Simulation summary

When a (11-20) slab of PdAuSnSb (about 8 Å thick, with lead in place of the outermost tin) is calculated with GGA-PBEsol, the average DOS within approximately ±0.2 eV of the Fermi level is 0.457 states/eV per atom.
When Sc<sub>5</sub>MnCu<sub>4</sub> (space group P4/mmm, #123) is calculated with GGA-PBEsol, the average DOS within approximately ±0.2 eV of the Fermi level is 0.909 states/eV per atom, the near-E<sub>F</sub> spin polarization is -27.37 % and the maximum local spin moment is 1.662 μB.
We ran r2SCAN+D3(BJ) on the IrCu<sub>3</sub> (10-10) surface (space group P6<sub>3</sub>/mmc, #194) (t<sub>film</sub> = 9.0 Å) and found that its average DOS within approximately ±0.2 eV of the Fermi level is 0.893 states/eV per atom.
When the MnAu<sub>2</sub>Ag<sub>6</sub> (001) surface (space group C2/m, #12) (t<sub>film</sub> = 12.1 Å) is calculated with r²SCAN, the average DOS within approximately ±0.2 eV of the Fermi level is 0.283 states/eV per atom, the near-E<sub>F</sub> spin polarization is -8.63 % and the maximum local spin moment is 4.434 μB.
We ran r²SCAN on a (100) slab of Ag<sub>8</sub>Ge (thickness t ≈ 9 Å) and found that its average DOS within approximately ±0.2 eV of the Fermi level is 0.263 states/eV per atom.
When the (110) surface of W5Ag2 (space group C2/m) (8.7 Å film) is calculated with GGA-PBEsol, the average DOS within approximately ±0.2 eV of the Fermi level is 0.705 states/eV per atom.
When Ta5Ru (space group P4/mmm) is calculated with MS-PBEl, the average DOS within approximately ±0.2 eV of the Fermi level is 0.707 states/eV per atom.
We ran vdW-DF-C09 on a (10-10) slab of MgRh<sub>2</sub> (about 13 Å thick, with aluminum in place of the outermost magnesium) and found that its average DOS within approximately ±0.2 eV of the Fermi level is 0.775 states/eV per atom.
When a (001) film of Rh2B (about 8 Å thick, with Ru for the outermost Rh) is calculated with optB88-vdW, the average DOS within approximately ±0.2 eV of the Fermi level is 1.143 states/eV per atom.
When the Ti<sub>4</sub>SnTe<sub>8</sub> (001) surface (space group F-43m, #216) (t<sub>film</sub> = 11.2 Å) is calculated with GGA-PBEsol, the average DOS within approximately ±0.2 eV of the Fermi level is 0.585 states/eV per atom, the near-E<sub>F</sub> spin polarization is 38.46 % and the maximum local spin moment is 0.533 μB.
When the NbCo<sub>2</sub>B<sub>2</sub> (010) surface (space group Cmc2<sub>1</sub>, #36) (t<sub>film</sub> = 4.7 Å) is calculated with r²SCAN, the average DOS within approximately ±0.2 eV of the Fermi level is 0.744 states/eV per atom.
When the Rh<sub>4</sub>Ni (001) surface (space group Immm, #71) (t<sub>film</sub> = 19.7 Å) is calculated with GGA-PBEsol, the average DOS within approximately ±0.2 eV of the Fermi level is 1.739 states/eV per atom.
When the Sc<sub>3</sub>AgIn<sub>2</sub> (10-10) surface (space group P-3m1, #164) (t<sub>film</sub> = 4.3 Å) is calculated with GGA-PBEsol, the average DOS within approximately ±0.2 eV of the Fermi level is 1.224 states/eV per atom.
When the PdAuCuSn<sub>2</sub> (11-20) surface (space group P3m1, #156) (t<sub>film</sub> = 4.4 Å) is calculated with HSE (remark: doubtful), the average DOS within approximately ±0.2 eV of the Fermi level is 0.362 states/eV per atom.
When a (100) slab of ZrRh<sub>2</sub> (about 11 Å thick, with ruthenium in place of the outermost rhodium) is calculated with r²SCAN, the average DOS within approximately ±0.2 eV of the Fermi level is 0.806 states/eV per atom.
We ran WC on ScTa<sub>4</sub>Fe<sub>5</sub> (space group P4/mmm, #123) and found that its average DOS within approximately ±0.2 eV of the Fermi level is 0.702 states/eV per atom, its near-E<sub>F</sub> spin polarization is 67.83 % and its maximum local spin moment is 1.177 μB.
We ran GGA-PBEsol on the Nb<sub>2</sub>IrPd (110) surface (space group P4/mmm, #123) (t<sub>film</sub> = 4.0 Å) (remark: doubtful) and found that its average DOS within approximately ±0.2 eV of the Fermi level is 1.235 states/eV per atom.
When the (110) surface of LiMoOsAl (space group F-43m) (4.3 Å film) is calculated with MS-PBEl, the average DOS within approximately ±0.2 eV of the Fermi level is 0.911 states/eV per atom.
We ran AM05 on the (100) facet of potassium trifluoroargentate(II) (KAgF<sub>3</sub>) (space group Pnma, #62) (t<sub>film</sub> = 12.3 Å) and found that its average DOS within approximately ±0.2 eV of the Fermi level is 0.243 states/eV per atom.
When the Zr<sub>2</sub>IrP (010) surface (space group P2<sub>1</sub>/m, #11) (t<sub>film</sub> = 5.7 Å) is calculated with HSE, the average DOS within approximately ±0.2 eV of the Fermi level is 0.602 states/eV per atom.
We ran r²SCAN on Co2Pt5Ni3 (space group C2/m) and found that its average DOS within approximately ±0.2 eV of the Fermi level is 0.857 states/eV per atom, its near-E<sub>F</sub> spin polarization is -63.27 %, its Hill-averaged shear modulus G<sub>H</sub> is 106.7 GPa, its Young's modulus E in the Hill approximation is 276.6 GPa, its maximum local spin moment is 2.213 μB and its Poisson's ratio (Voigt–Reuss–Hill average) is 0.296.
When the (010) surface of Pd5Te (space group Cmmm) (11.5 Å film) is calculated with HSE, the average DOS within approximately ±0.2 eV of the Fermi level is 0.388 states/eV per atom.
When the LaFe (11-20) surface (space group R-3m, #166) (t<sub>film</sub> = 5.9 Å) is calculated with HSEsol, the average DOS within approximately ±0.2 eV of the Fermi level is 0.650 states/eV per atom and the near-E<sub>F</sub> spin polarization is -25.94 %.
We ran LDA (VWN) on a (001) slab of TiPSe (about 12 Å thick, orientation given in the ordered crystal's axes, with tellurium in place of the outermost selenium) and found that its average DOS within approximately ±0.2 eV of the Fermi level is 0.360 states/eV per atom.
We ran GGA-PBEsol on the In<sub>3</sub>PSb<sub>2</sub> (11-20) surface (space group P-3m1, #164) (t<sub>film</sub> = 4.0 Å) and found that its average DOS within approximately ±0.2 eV of the Fermi level is 0.091 states/eV per atom.
When the (10-10) surface of ScHfP2 (space group R-3m) (10.6 Å film) is calculated with HSE, the average DOS within approximately ±0.2 eV of the Fermi level is 0.364 states/eV per atom.
We ran HSE on the Hf<sub>4</sub>CN (010) surface (space group Cmmm, #65) (t<sub>film</sub> = 15.1 Å) and found that its average DOS within approximately ±0.2 eV of the Fermi level is 0.370 states/eV per atom.
We ran r2SCAN+D3(BJ) on the Mg<sub>5</sub>Sb (100) surface (space group Cmmm, #65) (t<sub>film</sub> = 6.6 Å) and found that its average DOS within approximately ±0.2 eV of the Fermi level is 0.408 states/eV per atom.
When the Pd<sub>2</sub>Au<sub>6</sub>Al (110) surface (space group C2/m, #12) (t<sub>film</sub> = 8.7 Å) is calculated with HSE12s, the average DOS within approximately ±0.2 eV of the Fermi level is 0.328 states/eV per atom.
When the ZrTaC<sub>2</sub> (100) surface (space group P4/nmm, #129) (t<sub>film</sub> = 6.4 Å) is calculated with r2SCAN+SOC (remark: doubtful), the average DOS within approximately ±0.2 eV of the Fermi level is 0.485 states/eV per atom.
We ran HSE on the Zr<sub>3</sub>IrGa<sub>5</sub> (10-10) surface (space group P-62m, #189) (t<sub>film</sub> = 11.5 Å) and found that its average DOS within approximately ±0.2 eV of the Fermi level is 0.180 states/eV per atom.
We ran HSE on the ScInO (10-11) surface (space group R-3m, #166) (t<sub>film</sub> = 11.8 Å) (remark: doubtful) and found that its average DOS within approximately ±0.2 eV of the Fermi level is 0.198 states/eV per atom.